At the DFT (r2SCAN) level, NiZn3 in Pm-3m, No. 221 shows a 3d orbital population per Ni atom (occupied states) of 9.1, a centre of gravity of the occupied Ni 3d states with respect to the Fermi energy of -1.84 eV, a 3d orbital population per Zn atom (occupied states) of 10 and a centre of gravity of the occupied Zn 3d states with respect to the Fermi energy of -7.85 eV.

According to r²SCAN+rVV10, C12H14Cl4N4O2Pt in P-1 has a 2p orbital population per N atom (occupied states) of 3.5, a centre of gravity of the occupied N 2p states with respect to the top of the valence band of -6.52 eV, a 1s orbital population per H atom (occupied states) of 0.6, a centre of gravity of the occupied H 1s states with respect to the top of the valence band of -7.32 eV, a 3p orbital population per Cl atom (occupied states) of 5.5 and a centre of gravity of the occupied Cl 3p states with respect to the top of the valence band of -2.51 eV.

According to r²SCAN+rVV10, CsKSnS3 in C2/m, No. 12 has a 5p orbital population per Cs atom (occupied states) of 6.0, a centre of gravity of the occupied Cs 5p states with respect to the top of the valence band of -7.24 eV, a 3p orbital population per K atom (occupied states) of 6.0, a centre of gravity of the occupied K 3p states with respect to the top of the valence band of -12.66 eV, a 5s orbital population per Sn atom (occupied states) of 1.1 and a centre of gravity of the occupied Sn 5s states with respect to the top of the valence band of -7.78 eV.

At the DFT (r2SCAN) level, Hf2CoPt9 in P4/mmm, No. 123 shows a 5d orbital population per Hf atom (occupied states) of 2.9, a centre of gravity of the occupied Hf 5d states with respect to the Fermi energy of -3.88 eV, a 3d orbital population per Co atom (occupied states) of 7.5, a centre of gravity of the occupied Co 3d states with respect to the Fermi energy of -2.89 eV, a 5d orbital population per Pt atom (occupied states) of 8.9 and a centre of gravity of the occupied Pt 5d states with respect to the Fermi energy of -3.60 eV.

At the DFT (r2SCAN) level, Mn3Pd7Cu2 in Fmmm, No. 69 shows a 3d orbital population per Mn atom (occupied states) of 5.4, a centre of gravity of the occupied Mn 3d states with respect to the Fermi energy of -3.12 eV, a 4d orbital population per Pd atom (occupied states) of 9.4, a centre of gravity of the occupied Pd 4d states with respect to the Fermi energy of -2.81 eV, a 3d orbital population per Cu atom (occupied states) of 9.8 and a centre of gravity of the occupied Cu 3d states with respect to the Fermi energy of -2.30 eV.

According to DFT (r2SCAN), Zr3CoRu2 in P4/mmm has a 4d orbital population per Zr atom (occupied states) of 3.0, a centre of gravity of the occupied Zr 4d states with respect to the Fermi energy of -2.64 eV, a 3d orbital population per Co atom (occupied states) of 7.7, a centre of gravity of the occupied Co 3d states with respect to the Fermi energy of -2.39 eV, a 4d orbital population per Ru atom (occupied states) of 7.4 and a centre of gravity of the occupied Ru 4d states with respect to the Fermi energy of -2.68 eV.

At the DFT (r2SCAN) level, YPd3Au3 in R-3 shows a 4d orbital population per Y atom (occupied states) of 2.0, a centre of gravity of the occupied Y 4d states with respect to the Fermi energy of -3.34 eV, a 4d orbital population per Pd atom (occupied states) of 9.4, a centre of gravity of the occupied Pd 4d states with respect to the Fermi energy of -2.52 eV, a 5d orbital population per Au atom (occupied states) of 9.7 and a centre of gravity of the occupied Au 5d states with respect to the Fermi energy of -4.47 eV.

At the DFT (r2SCAN) level, CuCo3S8 in R-3 shows a 3d orbital population per Cu atom (occupied states) of 9.6, a centre of gravity of the occupied Cu 3d states with respect to the Fermi energy of -2.62 eV, a 3d orbital population per Co atom (occupied states) of 7.7, a centre of gravity of the occupied Co 3d states with respect to the Fermi energy of -2.15 eV, a 3p orbital population per S atom (occupied states) of 4.4 and a centre of gravity of the occupied S 3p states with respect to the Fermi energy of -5.06 eV.

At the DFT (r2SCAN) level, Ti3V2Ga6 in Pmmn, No. 59 shows a 3d orbital population per Ti atom (occupied states) of 3.0, a centre of gravity of the occupied Ti 3d states with respect to the Fermi energy of -1.60 eV, a 3d orbital population per V atom (occupied states) of 3.9, a centre of gravity of the occupied V 3d states with respect to the Fermi energy of -1.45 eV, a 4s orbital population per Ga atom (occupied states) of 1.1 and a centre of gravity of the occupied Ga 4s states with respect to the Fermi energy of -6.61 eV.

At the DFT (r2SCAN) level, Ca5Au2Cd in I4/mcm, No. 140 shows a 5d orbital population per Au atom (occupied states) of 9.9, a centre of gravity of the occupied Au 5d states with respect to the Fermi energy of -4.92 eV, a 4d orbital population per Cd atom (occupied states) of 10 and a centre of gravity of the occupied Cd 4d states with respect to the Fermi energy of -8.89 eV.

According to r²SCAN+rVV10, α-Pb3O2(SO4) has a 2p orbital population per O atom (occupied states) of 4.9 and a centre of gravity of the occupied O 2p states with respect to the top of the valence band of -3.28 eV.

At the r²SCAN+rVV10 level, CsPa2Br8 in P-1, No. 2 shows a 5p orbital population per Cs atom (occupied states) of 6.0, a centre of gravity of the occupied Cs 5p states with respect to the top of the valence band of -9.15 eV, a 6d orbital population per Pa atom (occupied states) of 2.2, a 5f orbital population per Pa atom (occupied states) of 1.9, a centre of gravity of the occupied Pa 5f states with respect to the top of the valence band of -1.09 eV and a 4p orbital population per Br atom (occupied states) of 5.3.

According to DFT (r2SCAN), Pb3CdF8 in Pm-3m, No. 221 has a 2p orbital population per F atom (occupied states) of 5.7 and a centre of gravity of the occupied F 2p states with respect to the top of the valence band of -2.65 eV.

At the DFT (r2SCAN) level, ordered Cs0.75Na0.25Sn in Cmcm, No. 63 shows a 5p orbital population per Cs atom (occupied states) of 6.0, a centre of gravity of the occupied Cs 5p states with respect to the top of the valence band of -9.91 eV, a 5s orbital population per Sn atom (occupied states) of 1.6, a centre of gravity of the occupied Sn 5s states with respect to the top of the valence band of -6.12 eV, a 5p orbital population per Sn atom (occupied states) of 3.0 and a centre of gravity of the occupied Sn 5p states with respect to the top of the valence band of -1.32 eV.

At the r²SCAN+rVV10 level, C6H8ClN3O2 in P2_1/c, No. 14 shows a 2p orbital population per C atom (occupied states) of 2.7, a centre of gravity of the occupied C 2p states with respect to the top of the valence band of -5.16 eV, a 1s orbital population per H atom (occupied states) of 0.7, a centre of gravity of the occupied H 1s states with respect to the top of the valence band of -5.47 eV, a 2p orbital population per O atom (occupied states) of 4.4 and a centre of gravity of the occupied O 2p states with respect to the top of the valence band of -3.31 eV.

At the DFT (r2SCAN) level, NbNiRuGa in I-4m2 shows a 4s orbital population per Ga atom (occupied states) of 1.1, a centre of gravity of the occupied Ga 4s states with respect to the Fermi energy of -7.72 eV, a 4p orbital population per Ga atom (occupied states) of 2.4 and a centre of gravity of the occupied Ga 4p states with respect to the Fermi energy of -3.76 eV.

At the DFT (r2SCAN) level, MgIn2 in C2/m, No. 12 shows a 5s orbital population per In atom (occupied states) of 1.4, a centre of gravity of the occupied In 5s states with respect to the Fermi energy of -4.94 eV, a 5p orbital population per In atom (occupied states) of 2.2 and a centre of gravity of the occupied In 5p states with respect to the Fermi energy of -3.31 eV.

According to DFT (r2SCAN), Ba2PO3N in Pnma, No. 62 has a 2p orbital population per N atom (occupied states) of 4.6 and a centre of gravity of the occupied N 2p states with respect to the top of the valence band of -1.32 eV.

According to DFT (r2SCAN), V6Ga2Al in P-1, No. 2 has a 3d orbital population per V atom (occupied states) of 4.0, a centre of gravity of the occupied V 3d states with respect to the Fermi energy of -1.37 eV, a 4s orbital population per Ga atom (occupied states) of 1.1, a centre of gravity of the occupied Ga 4s states with respect to the Fermi energy of -7.18 eV, a 4p orbital population per Ga atom (occupied states) of 2.5 and a centre of gravity of the occupied Ga 4p states with respect to the Fermi energy of -3.44 eV.

At the DFT (r2SCAN) level, BaMnPF in P4/nmm, No. 129 shows a 5p orbital population per Ba atom (occupied states) of 5.9, a centre of gravity of the occupied Ba 5p states with respect to the top of the valence band of -13.10 eV, a 3d orbital population per Mn atom (occupied states) of 5.5, a centre of gravity of the occupied Mn 3d states with respect to the top of the valence band of -2.83 eV, a 3p orbital population per P atom (occupied states) of 4.5 and a centre of gravity of the occupied P 3p states with respect to the top of the valence band of -2.50 eV.

At the DFT (r2SCAN) level, La2Rh3Sn in R-3m, No. 166 shows a 5s orbital population per Sn atom (occupied states) of 1.2, a centre of gravity of the occupied Sn 5s states with respect to the Fermi energy of -8.50 eV, a 5p orbital population per Sn atom (occupied states) of 2.7 and a centre of gravity of the occupied Sn 5p states with respect to the Fermi energy of -3.31 eV.

According to DFT (r2SCAN), HfTi2Rh in Immm has a 5d orbital population per Hf atom (occupied states) of 3.0, a centre of gravity of the occupied Hf 5d states with respect to the Fermi energy of -2.31 eV, a 3d orbital population per Ti atom (occupied states) of 2.9, a centre of gravity of the occupied Ti 3d states with respect to the Fermi energy of -1.36 eV, a 4d orbital population per Rh atom (occupied states) of 8.3 and a centre of gravity of the occupied Rh 4d states with respect to the Fermi energy of -3.36 eV.

At the DFT (r2SCAN) level, Ba2ZnSn3 in Fmmm, No. 69 shows a 5p orbital population per Ba atom (occupied states) of 6.0, a centre of gravity of the occupied Ba 5p states with respect to the Fermi energy of -14.09 eV, a 3d orbital population per Zn atom (occupied states) of 10, a centre of gravity of the occupied Zn 3d states with respect to the Fermi energy of -7.85 eV, a 5s orbital population per Sn atom (occupied states) of 1.6 and a centre of gravity of the occupied Sn 5s states with respect to the Fermi energy of -7.69 eV.

At the DFT (r2SCAN) level, G-phase Sc6Co16Si7 shows a 3d orbital population per Sc atom (occupied states) of 1.9, a centre of gravity of the occupied Sc 3d states with respect to the Fermi energy of -2.01 eV, a 3d orbital population per Co atom (occupied states) of 7.9, a centre of gravity of the occupied Co 3d states with respect to the Fermi energy of -1.96 eV, a 3p orbital population per Si atom (occupied states) of 3.2 and a centre of gravity of the occupied Si 3p states with respect to the Fermi energy of -4.04 eV.